{"compound": "Cu3Sr2O5", "space_group": "Cmmm", "system": "In substitutional on Sr, 1 in every 8 substituted", "method": "r2SCAN meta-GGA", "DOS within ~0.4 eV of E_F [states/eV per atom]": 0.255}
{"compound": "CrMo4V8(0 0 1) surface", "space_group": "C2/m", "system": "9.1-Å-thick slab", "method": "WC", "remark": "doubtful: it includes the strain energy of another functional's geometry", "E_surf [J/m²]": 3.41}